Computed values

r²SCAN predicts that FLi (+0.5% uniaxial strain along [001]) has an energy difference ΔE with respect to the unstrained lattice of -0.110 meV atom⁻¹ and a stress along the uniaxial loading direction (positive for tension) of 0.602 GPa.